Relaxed structures from a DFT study of dicobalt hexacarbonyl tert-butylacetylene adsorbed on fluorinated rutile TiO2(110), with 5.2 terminal F and 5.2 bridging F per nm²

They can include metastable forms and reference structures, such as a clean host or a free molecule. Learned potentials proposed many of the starting structures, and made any amorphous part.

A slab (C12Co2F16H26O102Ti48), relaxed in r2SCAN+rVV10 with the first 72 atoms held:
206
Lattice="13.4659 0 0 -6.2412 11.3637 0 0 0 35" pbc="T T F"
H 0.753 0.41 5
H 3.339 1.83 5
H 5.926 3.251 5
H 8.512 4.671 5
H -2.368 6.092 5
H 0.219 7.512 5
H 2.805 8.933 5
H 5.391 10.353 5
H 6.344 0.696 5.433
O 2.668 1.247 5.391
H 8.93 2.116 5.433
O 5.254 2.667 5.391
H 11.517 3.537 5.433
O 7.84 4.088 5.391
H 0.637 4.957 5.433
O 10.427 5.508 5.391
H 3.223 6.378 5.433
O -0.453 6.929 5.391
H 5.81 7.798 5.433
O 2.134 8.349 5.391
H 8.396 9.219 5.433
O 4.72 9.77 5.391
H -2.483 10.639 5.433
O 7.306 11.19 5.391
O 6.733 0 6.001
O 9.319 1.421 6.001
O -1.56 2.841 6.001
O 1.026 4.261 6.001
O 3.612 5.682 6.001
O 6.199 7.102 6.001
O -4.681 8.523 6.001
O -2.095 9.943 6.001
Ti 0 0 7.27
O 11.562 0.402 7.27
Ti 8.026 0.71 7.27
O 4.49 1.019 7.27
Ti 2.586 1.42 7.27
O 0.682 1.822 7.27
Ti 10.612 2.131 7.27
O 7.077 2.439 7.27
Ti 5.173 2.841 7.27
O 3.269 3.243 7.27
Ti -0.267 3.551 7.27
O 9.663 3.86 7.27
Ti 7.759 4.261 7.27
O 5.855 4.663 7.27
Ti 2.319 4.972 7.27
O -1.217 5.28 7.27
Ti -3.121 5.682 7.27
O 8.441 6.084 7.27
Ti 4.905 6.392 7.27
O 1.37 6.7 7.27
Ti -0.534 7.102 7.27
O -2.438 7.504 7.27
Ti 7.492 7.813 7.27
O 3.956 8.121 7.27
Ti 2.052 8.523 7.27
O 0.148 8.925 7.27
Ti -3.388 9.233 7.27
O 6.542 9.541 7.27
Ti 4.638 9.943 7.27
O 2.735 10.345 7.27
Ti -0.801 10.654 7.27
O -4.337 10.962 7.27
O 6.733 0 8.538
O 9.319 1.421 8.538
O -1.56 2.841 8.538
O 1.026 4.261 8.538
O 3.612 5.682 8.538
O 6.199 7.102 8.538
O -4.681 8.523 8.538
O -2.095 9.943 8.538
O 2.609 1.409 9.285
O 5.194 2.828 9.288
O 7.781 4.249 9.288
O -3.099 5.67 9.288
O -0.512 7.09 9.287
O 2.074 8.511 9.287
O 4.66 9.931 9.288
O -6.218 11.351 9.286
O 4.85 0.374 10.547
O 11.226 1.02 10.532
Ti 9.322 1.403 10.489
O 7.435 1.794 10.549
O 0.346 2.441 10.531
Ti 11.907 2.824 10.487
O 10.021 3.214 10.547
O 2.935 3.862 10.532
Ti 1.028 4.243 10.481
O -0.858 4.635 10.545
O 5.521 5.282 10.531
Ti 3.617 5.666 10.482
O 1.729 6.055 10.546
O 8.107 6.703 10.533
Ti 6.203 7.086 10.488
O 4.316 7.477 10.545
O -2.772 8.123 10.533
Ti 8.789 8.507 10.487
O 6.902 8.897 10.547
O -0.186 9.544 10.533
Ti -2.091 9.927 10.489
O -3.977 10.318 10.548
O 2.399 10.964 10.534
Ti 0.494 11.347 10.491
Ti 1.251 0.666 10.572
Ti 3.846 2.093 10.559
Ti 6.438 3.515 10.575
Ti 9.022 4.934 10.576
Ti -1.861 6.352 10.574
Ti 0.726 7.772 10.573
Ti 3.31 9.192 10.576
Ti 5.892 10.61 10.578
O 2.602 1.412 11.826
O 5.188 2.832 11.829
O 7.773 4.252 11.829
O -3.104 5.67 11.829
O -0.519 7.093 11.829
O 2.067 8.512 11.83
O 4.653 9.933 11.83
O -6.227 11.353 11.827
O 9.338 1.398 12.527
O 11.916 2.819 12.523
O 1.039 4.239 12.511
O 3.638 5.667 12.515
O 6.218 7.084 12.523
O -4.66 8.501 12.522
O -2.071 9.922 12.526
O 0.509 11.341 12.527
Ti 8.076 0.625 13.712
Ti 10.662 2.042 13.716
Ti -0.218 3.459 13.701
Ti 2.367 4.9 13.671
Ti 4.965 6.31 13.713
Ti 7.55 7.729 13.708
Ti -3.334 9.152 13.707
Ti -0.745 10.565 13.721
O 11.565 0.413 13.79
O 4.523 0.975 13.804
O 0.681 1.834 13.773
O 7.111 2.395 13.804
O 3.269 3.257 13.786
O 9.694 3.813 13.811
O 5.855 4.677 13.78
O -1.183 5.233 13.799
O 8.448 6.096 13.784
O 1.405 6.651 13.792
O -2.433 7.515 13.79
O 3.991 8.075 13.807
O 0.151 8.935 13.794
O 6.577 9.496 13.807
O 2.735 10.353 13.793
O -4.304 10.914 13.793
Ti 2.636 1.348 13.866
Ti 5.218 2.77 13.878
Ti 7.807 4.189 13.903
Ti -3.074 5.609 13.905
Ti -0.492 7.026 13.896
Ti 2.102 8.451 13.903
Ti 4.686 9.87 13.911
Ti -6.194 11.289 13.903
F 9.336 1.4 15.027
F -1.536 2.824 15.026
F 1.049 4.244 15.008
F 3.622 5.657 15.017
F 6.226 7.076 15.023
F -4.66 8.505 15.023
F -2.081 9.926 15.027
F 0.51 11.348 15.028
F 2.561 1.429 15.64
F 5.173 2.87 15.65
F 0.013 0.025 15.661
F 7.74 4.298 15.66
F -3.11 5.691 15.665
F -0.52 7.096 15.66
F 2.056 8.509 15.665
F 4.641 9.959 15.666
H 3.007 3.654 16.478
H -0.011 4.49 17.105
H 1.448 6.567 17.424
C 2.957 3.79 17.541
O 4.633 7.088 17.463
O 4.775 0.558 17.592
C 4.47 6.099 18.006
C 4.121 1.309 18.143
C -0.166 4.438 18.182
O 6.792 3.26 18.377
H -1.066 5.007 18.421
H -0.338 3.399 18.464
C 5.796 3.787 18.539
C 1.216 6.501 18.488
C 2.272 4.295 18.559
O 0.624 0.891 18.736
H 0.288 7.048 18.662
C 1.562 1.532 18.827
Co 4.214 4.567 18.838
C 1.031 5.04 18.936
Co 3.043 2.477 18.978
H 2.014 6.986 19.052
C 0.782 4.981 20.441
C 4.335 5.128 20.529
C 3.377 2.279 20.713
H -0.116 5.55 20.69
H 0.637 3.951 20.773
H 1.618 5.408 20.998
O 4.42 5.502 21.604
O 3.616 2.153 21.823

A slab (C12Co2F16H26O102Ti48), relaxed in r2SCAN+rVV10 with the first 72 atoms held:
206
Lattice="13.4659 0 0 -6.2412 11.3637 0 0 0 35" pbc="T T F"
H 0.753 0.41 5
H 3.339 1.83 5
H 5.926 3.251 5
H 8.512 4.671 5
H -2.368 6.092 5
H 0.219 7.512 5
H 2.805 8.933 5
H 5.391 10.353 5
H 6.344 0.696 5.433
O 2.668 1.247 5.391
H 8.93 2.116 5.433
O 5.254 2.667 5.391
H 11.517 3.537 5.433
O 7.84 4.088 5.391
H 0.637 4.957 5.433
O 10.427 5.508 5.391
H 3.223 6.378 5.433
O -0.453 6.929 5.391
H 5.81 7.798 5.433
O 2.134 8.349 5.391
H 8.396 9.219 5.433
O 4.72 9.77 5.391
H -2.483 10.639 5.433
O 7.306 11.19 5.391
O 6.733 0 6.001
O 9.319 1.421 6.001
O -1.56 2.841 6.001
O 1.026 4.261 6.001
O 3.612 5.682 6.001
O 6.199 7.102 6.001
O -4.681 8.523 6.001
O -2.095 9.943 6.001
Ti 0 0 7.27
O 11.562 0.402 7.27
Ti 8.026 0.71 7.27
O 4.49 1.019 7.27
Ti 2.586 1.42 7.27
O 0.682 1.822 7.27
Ti 10.612 2.131 7.27
O 7.077 2.439 7.27
Ti 5.173 2.841 7.27
O 3.269 3.243 7.27
Ti -0.267 3.551 7.27
O 9.663 3.86 7.27
Ti 7.759 4.261 7.27
O 5.855 4.663 7.27
Ti 2.319 4.972 7.27
O -1.217 5.28 7.27
Ti -3.121 5.682 7.27
O 8.441 6.084 7.27
Ti 4.905 6.392 7.27
O 1.37 6.7 7.27
Ti -0.534 7.102 7.27
O -2.438 7.504 7.27
Ti 7.492 7.813 7.27
O 3.956 8.121 7.27
Ti 2.052 8.523 7.27
O 0.148 8.925 7.27
Ti -3.388 9.233 7.27
O 6.542 9.541 7.27
Ti 4.638 9.943 7.27
O 2.735 10.345 7.27
Ti -0.801 10.654 7.27
O -4.337 10.962 7.27
O 6.733 0 8.538
O 9.319 1.421 8.538
O -1.56 2.841 8.538
O 1.026 4.261 8.538
O 3.612 5.682 8.538
O 6.199 7.102 8.538
O -4.681 8.523 8.538
O -2.095 9.943 8.538
O 2.604 1.409 9.288
O 5.19 2.828 9.288
O 7.776 4.249 9.288
O -3.103 5.67 9.286
O -0.516 7.09 9.286
O 2.071 8.511 9.287
O 4.658 9.931 9.287
O -6.224 11.351 9.286
O 4.854 0.379 10.545
O 11.231 1.025 10.535
Ti 9.341 1.415 10.49
O 7.441 1.799 10.545
O 0.351 2.445 10.536
Ti -1.54 2.835 10.489
O 10.026 3.219 10.545
O 2.937 3.865 10.535
Ti 1.046 4.255 10.488
O -0.854 4.639 10.545
O 5.523 5.286 10.533
Ti 3.633 5.674 10.49
O 1.733 6.06 10.545
O 8.111 6.708 10.535
Ti 6.218 7.095 10.483
O 4.318 7.48 10.542
O -2.768 8.128 10.532
Ti -4.658 8.518 10.482
O 6.906 8.901 10.545
O -0.182 9.549 10.535
Ti -2.073 9.938 10.488
O -3.973 10.323 10.542
O 2.405 10.969 10.535
Ti 0.514 11.358 10.487
Ti 1.369 0.733 10.573
Ti 3.954 2.153 10.576
Ti 6.537 3.571 10.576
Ti 9.12 4.991 10.573
Ti -1.76 6.41 10.57
Ti 0.823 7.829 10.579
Ti 3.406 9.246 10.568
Ti 6.001 10.671 10.561
O 2.602 1.414 11.831
O 5.189 2.836 11.831
O 7.774 4.258 11.83
O -3.104 5.676 11.826
O -0.518 7.098 11.826
O 2.068 8.518 11.826
O 4.655 9.935 11.827
O -6.226 11.357 11.829
O 9.335 1.416 12.526
O -1.547 2.833 12.526
O 1.041 4.254 12.524
O 3.627 5.67 12.524
O 6.208 7.089 12.516
O -4.658 8.521 12.514
O -2.079 9.937 12.523
O 0.508 11.361 12.523
Ti 8.01 0.767 13.71
Ti 10.591 2.194 13.718
Ti -0.287 3.606 13.709
Ti 2.296 5.028 13.711
Ti 4.877 6.452 13.715
Ti 7.48 7.855 13.673
Ti -3.401 9.289 13.71
Ti -0.819 10.715 13.706
O 11.561 0.42 13.801
O 4.519 0.981 13.785
O 0.684 1.844 13.799
O 7.111 2.408 13.791
O 3.268 3.264 13.813
O 9.693 3.824 13.789
O 5.854 4.684 13.814
O -1.187 5.245 13.785
O 8.439 6.108 13.79
O 1.399 6.665 13.785
O -2.438 7.527 13.8
O 3.985 8.08 13.773
O 0.15 8.947 13.804
O 6.579 9.505 13.787
O 2.733 10.368 13.798
O -4.305 10.922 13.792
Ti -0.013 0.044 13.875
Ti 2.573 1.469 13.902
Ti 5.16 2.89 13.91
Ti 7.742 4.307 13.905
Ti -3.13 5.731 13.894
Ti -0.544 7.149 13.904
Ti 2.038 8.572 13.903
Ti 4.628 9.994 13.866
F 9.334 1.412 15.027
F -1.543 2.833 15.026
F 1.038 4.255 15.024
F 3.62 5.683 15.024
F 6.219 7.109 15.015
F -4.667 8.502 15.015
F -2.072 9.934 15.023
F 0.506 11.36 15.024
F 4.657 9.88 15.639
F 2.612 1.379 15.665
F 5.208 2.788 15.666
F 7.795 4.258 15.668
F -3.105 5.659 15.654
F -0.51 7.073 15.662
F 2.096 8.488 15.661
F -6.217 11.345 15.652
H 6.796 9.091 16.46
H -3.925 10.39 16.841
O 5.465 5.565 17.396
C 6.933 9.019 17.523
H -3.266 8.995 17.722
O 11.172 0.668 17.764
C -3.544 10.047 17.803
H 0.826 0.691 17.92
C 6.094 6.338 17.946
H -2.644 10.621 18.035
C 5.243 11.052 18.254
O 9.709 6.342 18.462
C 7.653 9.473 18.541
C 8.684 6.829 18.567
O 3.254 8.01 18.621
Co 7.095 7.558 18.803
C 4.208 8.616 18.769
C 1.244 0.402 18.885
C -4.602 10.278 18.892
Co 5.729 9.524 18.991
H 2.136 1.005 19.064
H 0.518 0.619 19.67
H -3.716 8.86 20.283
C -4.057 9.896 20.268
C 6.863 7.191 20.524
H -3.211 10.537 20.521
C 5.753 9.997 20.715
H -4.819 10.018 21.04
O 6.692 6.955 21.628
O 5.777 10.329 21.807

A slab (C12Co2F16H26O102Ti48), relaxed in r2SCAN+rVV10 with the first 72 atoms held:
206
Lattice="13.4659 0 0 -6.2412 11.3637 0 0 0 35" pbc="T T F"
H 0.753 0.41 5
H 3.339 1.83 5
H 5.926 3.251 5
H 8.512 4.671 5
H -2.368 6.092 5
H 0.219 7.512 5
H 2.805 8.933 5
H 5.391 10.353 5
H 6.344 0.696 5.433
O 2.668 1.247 5.391
H 8.93 2.116 5.433
O 5.254 2.667 5.391
H 11.517 3.537 5.433
O 7.84 4.088 5.391
H 0.637 4.957 5.433
O 10.427 5.508 5.391
H 3.223 6.378 5.433
O -0.453 6.929 5.391
H 5.81 7.798 5.433
O 2.134 8.349 5.391
H 8.396 9.219 5.433
O 4.72 9.77 5.391
H -2.483 10.639 5.433
O 7.306 11.19 5.391
O 6.733 0 6.001
O 9.319 1.421 6.001
O -1.56 2.841 6.001
O 1.026 4.261 6.001
O 3.612 5.682 6.001
O 6.199 7.102 6.001
O -4.681 8.523 6.001
O -2.095 9.943 6.001
Ti 0 0 7.27
O 11.562 0.402 7.27
Ti 8.026 0.71 7.27
O 4.49 1.019 7.27
Ti 2.586 1.42 7.27
O 0.682 1.822 7.27
Ti 10.612 2.131 7.27
O 7.077 2.439 7.27
Ti 5.173 2.841 7.27
O 3.269 3.243 7.27
Ti -0.267 3.551 7.27
O 9.663 3.86 7.27
Ti 7.759 4.261 7.27
O 5.855 4.663 7.27
Ti 2.319 4.972 7.27
O -1.217 5.28 7.27
Ti -3.121 5.682 7.27
O 8.441 6.084 7.27
Ti 4.905 6.392 7.27
O 1.37 6.7 7.27
Ti -0.534 7.102 7.27
O -2.438 7.504 7.27
Ti 7.492 7.813 7.27
O 3.956 8.121 7.27
Ti 2.052 8.523 7.27
O 0.148 8.925 7.27
Ti -3.388 9.233 7.27
O 6.542 9.541 7.27
Ti 4.638 9.943 7.27
O 2.735 10.345 7.27
Ti -0.801 10.654 7.27
O -4.337 10.962 7.27
O 6.733 0 8.538
O 9.319 1.421 8.538
O -1.56 2.841 8.538
O 1.026 4.261 8.538
O 3.612 5.682 8.538
O 6.199 7.102 8.538
O -4.681 8.523 8.538
O -2.095 9.943 8.538
O 2.609 1.409 9.285
O 5.194 2.829 9.288
O 7.78 4.25 9.288
O -3.099 5.67 9.288
O -0.513 7.091 9.287
O 2.074 8.511 9.287
O 4.66 9.931 9.288
O -6.219 11.353 9.286
O 4.849 0.375 10.545
O 11.227 1.023 10.534
Ti 9.324 1.404 10.489
O 7.436 1.796 10.544
O 0.348 2.443 10.535
Ti 11.909 2.825 10.487
O 10.022 3.216 10.546
O 2.934 3.863 10.534
Ti 1.03 4.245 10.489
O -0.857 4.637 10.547
O 5.519 5.283 10.536
Ti 3.615 5.665 10.49
O 1.729 6.057 10.546
O 8.104 6.703 10.533
Ti 6.201 7.085 10.488
O 4.314 7.477 10.548
O -2.775 8.124 10.531
Ti 8.786 8.505 10.488
O 6.9 8.897 10.546
O -0.187 9.545 10.532
Ti -2.093 9.926 10.48
O -3.98 10.317 10.545
O 2.4 10.966 10.531
Ti 0.497 11.348 10.482
Ti 1.251 0.667 10.572
Ti 3.847 2.091 10.56
Ti 6.438 3.516 10.575
Ti 9.021 4.935 10.575
Ti -1.862 6.354 10.575
Ti 0.724 7.775 10.572
Ti 3.309 9.193 10.576
Ti 5.891 10.612 10.578
O 2.601 1.414 11.826
O 5.186 2.835 11.83
O 7.772 4.254 11.83
O -3.109 5.678 11.829
O -0.521 7.096 11.828
O 2.064 8.518 11.83
O 4.651 9.937 11.83
O -6.229 11.357 11.827
O 9.336 1.407 12.523
O -1.545 2.83 12.522
O 1.043 4.252 12.526
O 3.625 5.668 12.528
O 6.212 7.09 12.527
O 8.794 8.503 12.523
O -2.084 9.926 12.511
O 0.516 11.353 12.515
Ti 8.008 0.769 13.713
Ti 10.592 2.19 13.708
Ti -0.287 3.605 13.707
Ti 2.294 5.031 13.721
Ti 4.88 6.445 13.712
Ti 7.463 7.867 13.716
Ti -3.42 9.289 13.7
Ti -0.817 10.696 13.67
O 11.561 0.421 13.813
O 4.521 0.976 13.779
O 0.679 1.841 13.8
O 7.107 2.396 13.774
O 3.269 3.258 13.811
O 9.696 3.824 13.779
O 5.855 4.68 13.812
O -1.186 5.244 13.783
O 8.437 6.1 13.818
O 1.4 6.662 13.789
O -2.441 7.523 13.806
O 3.982 8.082 13.787
O 0.145 8.945 13.798
O 6.572 9.503 13.785
O 2.733 10.365 13.813
O -4.309 10.919 13.767
Ti -0.018 0.045 13.904
Ti 2.572 1.466 13.867
Ti 5.156 2.881 13.88
Ti 7.742 4.306 13.903
Ti -3.138 5.726 13.906
Ti -0.556 7.144 13.896
Ti 2.038 8.568 13.903
Ti 4.621 9.988 13.912
F 9.329 1.425 15.023
F -1.547 2.836 15.023
F 1.036 4.251 15.027
F 3.625 5.674 15.028
F 6.207 7.096 15.027
F -4.665 8.521 15.025
F -2.079 9.94 15.006
F 0.494 11.352 15.016
F 2.604 1.35 15.64
F 5.219 2.779 15.651
F 7.803 4.183 15.661
F -3.084 5.644 15.665
F -0.508 7.076 15.66
F 2.066 8.492 15.664
F 4.675 9.895 15.666
F -6.19 11.318 15.661
H 4.715 0.518 16.48
H -2.395 8.868 17.08
H 0.136 9.007 17.427
O 8.498 0.052 17.458
C 4.81 0.395 17.542
O 3.048 3.653 17.614
C 7.574 0.439 18.003
C 3.334 2.696 18.161
C -2.534 8.763 18.154
O 6.415 3.915 18.385
H -2.534 7.697 18.392
H -3.509 9.169 18.425
C 6.327 2.791 18.545
C -0.055 8.839 18.488
C -1.366 10.904 18.553
H -0.087 7.76 18.652
C 2.163 0.406 18.845
Co 6.142 1.036 18.837
O -5.12 11.314 18.759
C -1.397 9.455 18.924
Co 3.751 1.158 18.989
H 0.773 9.252 19.065
C -1.594 9.268 20.427
C 6.684 0.826 20.527
C 3.767 1.537 20.726
H -1.588 8.204 20.671
H -2.549 9.688 20.75
H -0.796 9.75 20.993
O 7.046 0.688 21.6
O 3.791 1.801 21.837

A slab (C12Co2F16H26O102Ti48, net moment 1.1 μB), relaxed in r2SCAN+rVV10 with the first 72 atoms held:
206
Lattice="13.4659 0 0 -6.2412 11.3637 0 0 0 35" pbc="T T F"
H 0.753 0.41 5
H 3.339 1.83 5
H 5.926 3.251 5
H 8.512 4.671 5
H -2.368 6.092 5
H 0.219 7.512 5
H 2.805 8.933 5
H 5.391 10.353 5
H 6.344 0.696 5.433
O 2.668 1.247 5.391
H 8.93 2.116 5.433
O 5.254 2.667 5.391
H 11.517 3.537 5.433
O 7.84 4.088 5.391
H 0.637 4.957 5.433
O 10.427 5.508 5.391
H 3.223 6.378 5.433
O -0.453 6.929 5.391
H 5.81 7.798 5.433
O 2.134 8.349 5.391
H 8.396 9.219 5.433
O 4.72 9.77 5.391
H -2.483 10.639 5.433
O 7.306 11.19 5.391
O 6.733 0 6.001
O 9.319 1.421 6.001
O -1.56 2.841 6.001
O 1.026 4.261 6.001
O 3.612 5.682 6.001
O 6.199 7.102 6.001
O -4.681 8.523 6.001
O -2.095 9.943 6.001
Ti 0 0 7.27
O 11.562 0.402 7.27
Ti 8.026 0.71 7.27
O 4.49 1.019 7.27
Ti 2.586 1.42 7.27
O 0.682 1.822 7.27
Ti 10.612 2.131 7.27
O 7.077 2.439 7.27
Ti 5.173 2.841 7.27
O 3.269 3.243 7.27
Ti -0.267 3.551 7.27
O 9.663 3.86 7.27
Ti 7.759 4.261 7.27
O 5.855 4.663 7.27
Ti 2.319 4.972 7.27
O -1.217 5.28 7.27
Ti -3.121 5.682 7.27
O 8.441 6.084 7.27
Ti 4.905 6.392 7.27
O 1.37 6.7 7.27
Ti -0.534 7.102 7.27
O -2.438 7.504 7.27
Ti 7.492 7.813 7.27
O 3.956 8.121 7.27
Ti 2.052 8.523 7.27
O 0.148 8.925 7.27
Ti -3.388 9.233 7.27
O 6.542 9.541 7.27
Ti 4.638 9.943 7.27
O 2.735 10.345 7.27
Ti -0.801 10.654 7.27
O -4.337 10.962 7.27
O 6.733 0 8.538
O 9.319 1.421 8.538
O -1.56 2.841 8.538
O 1.026 4.261 8.538
O 3.612 5.682 8.538
O 6.199 7.102 8.538
O -4.681 8.523 8.538
O -2.095 9.943 8.538
O 2.604 1.408 9.289
O 5.191 2.828 9.29
O 7.778 4.25 9.29
O -3.103 5.67 9.291
O -0.514 7.09 9.292
O 2.071 8.511 9.292
O 4.657 9.932 9.291
O -6.224 11.351 9.288
O 4.855 0.378 10.547
O 11.232 1.024 10.536
Ti 9.339 1.415 10.485
O 7.441 1.798 10.547
O 0.352 2.444 10.536
Ti -1.541 2.835 10.485
O 10.027 3.219 10.547
O 2.938 3.865 10.536
Ti 1.045 4.254 10.482
O -0.853 4.639 10.546
O 5.524 5.286 10.534
Ti 3.631 5.675 10.483
O 1.733 6.059 10.546
O 8.111 6.707 10.537
Ti 6.217 7.096 10.477
O 4.319 7.48 10.543
O -2.767 8.127 10.533
Ti -4.659 8.518 10.478
O 6.906 8.901 10.546
O -0.181 9.547 10.536
Ti -2.073 9.937 10.482
O -3.972 10.322 10.544
O 2.405 10.968 10.537
Ti 0.512 11.358 10.484
Ti 1.372 0.733 10.572
Ti 3.955 2.152 10.578
Ti 6.537 3.571 10.572
Ti 9.123 4.992 10.573
Ti -1.758 6.41 10.578
Ti 0.823 7.827 10.577
Ti 3.405 9.246 10.574
Ti 5.999 10.67 10.555
O 2.605 1.411 11.83
O 5.191 2.832 11.832
O 7.777 4.251 11.832
O -3.101 5.674 11.833
O -0.516 7.093 11.834
O 2.072 8.513 11.834
O 4.656 9.932 11.834
O -6.224 11.352 11.829
O 9.339 1.408 12.527
O -1.543 2.829 12.526
O 1.041 4.25 12.524
O 3.629 5.669 12.523
O 6.207 7.087 12.515
O -4.653 8.514 12.514
O -2.07 9.928 12.524
O 0.51 11.35 12.526
Ti 8.084 0.63 13.709
Ti 10.669 2.05 13.713
Ti -0.215 3.473 13.709
Ti 2.367 4.896 13.704
Ti 4.959 6.305 13.708
Ti 7.554 7.719 13.668
Ti -3.329 9.164 13.705
Ti -0.745 10.582 13.712
O 11.568 0.418 13.778
O 4.525 0.979 13.812
O 0.687 1.84 13.777
O 7.111 2.399 13.814
O 3.268 3.257 13.785
O 9.699 3.819 13.815
O 5.855 4.678 13.777
O -1.186 5.241 13.816
O 8.446 6.1 13.763
O 1.405 6.661 13.812
O -2.433 7.523 13.793
O 3.992 8.079 13.819
O 0.151 8.941 13.795
O 6.576 9.498 13.811
O 2.736 10.359 13.782
O -4.3 10.92 13.797
Ti 2.635 1.361 13.903
Ti 5.219 2.777 13.904
Ti 7.813 4.187 13.893
Ti -3.067 5.617 13.9
Ti -0.489 7.045 13.911
Ti 2.1 8.457 13.902
Ti 4.689 9.875 13.868
Ti -6.19 11.298 13.857
F 9.343 1.399 15.029
F -1.536 2.821 15.029
F 1.046 4.245 15.026
F 3.633 5.657 15.025
F 6.236 7.079 15.017
F 8.79 8.505 15.014
F -2.08 9.937 15.025
F 0.515 11.348 15.028
F 0.022 0.023 15.639
F 4.638 9.982 15.65
F 2.575 1.432 15.665
F 5.167 2.878 15.663
F 7.746 4.321 15.652
F 10.312 5.723 15.664
F -0.526 7.114 15.671
F 2.06 8.549 15.669
H 6.852 9.124 16.403
H 4.228 7.527 16.778
O -2.951 8.313 17.355
C 6.802 8.987 17.467
H 5.057 6.23 17.664
C 4.317 7.029 17.743
O 11.552 0.941 17.756
C -3.951 8.22 17.887
H 3.617 9.686 17.852
H 3.352 6.576 17.98
C 12.22 0.15 18.225
O 2.398 0.177 18.535
O 7.555 5.215 18.515
C 6.009 8.652 18.47
C 7.7 6.341 18.591
C -4.866 11.07 18.698
C 4.688 8.051 18.826
Co 7.951 8.087 18.776
C 3.643 9.183 18.819
Co 7.017 10.274 18.945
H 2.658 8.748 19.002
H 3.85 9.914 19.602
H 5.417 6.552 20.226
C 4.726 7.397 20.206
H 3.732 7.026 20.463
C 8.469 8.149 20.473
C 6.625 10.532 20.672
H 5.032 8.111 20.974
O 8.826 8.206 21.556
O 6.352 10.703 21.766
